## vacuum-separated ZrO2 (001) slab containing 7 cation planes and constructed from the non-centrosymmetric orthorhombic structure (space group Pca2_1), polar axis c, bare, faces named by its polarization as cut
r2SCAN+rVV10 results
remark: not checked against measurements; the film left that phase as it relaxed, and what it became depends on the search
average Bader charge per cation in cation layer 7 from the P+ surface: 2.60 e